With DFT (r2SCAN), we obtain for V_O–N complex near the a-Al2O3/a-InGaZnO4 interface (6.6 Å into the amorphous InGaZnO4 from interface 2) (remark: one site in one model; a metastable level in HSE06; the glass itself may hold the carrier; the defect moves or rebonds away from this site; includes a wider rearrangement of the stack; an unsure charge correction; the same calculation in HSE06 missed its lab check) a thermodynamic charge-state transition energy (+5/+4) measured from the valence band top of amorphous InGaZnO4 of 1.14 eV.

Calculations on Al on Ga's site with added F near the interface of amorphous HfO2 on amorphous InGaZnO4 (2.9 Å into the amorphous InGaZnO4 from interface 1) with DFT (r2SCAN) (remark: one site in one model; involves a charge at which the stack's own anions bond to each other; its depth differs with its charge; the same calculation in HSE06 missed its lab check) yield a thermodynamic charge-state transition energy (+1/-1) measured from the valence band top of amorphous InGaZnO4 of 0.44 eV.

With TASK, we obtain for V_O–N complex near the a-SiO2/a-InGaZnO4 interface (1.2 Å into the amorphous InGaZnO4 from interface 2) (remark: one site in one model; the glass itself may hold the carrier; the defect moves or rebonds away from this site; an unsure charge correction; the same calculation in HSE06 missed its lab check) a thermodynamic charge-state transition energy (+4/-1) measured from the valence band top of amorphous InGaZnO4 of 0.64 eV.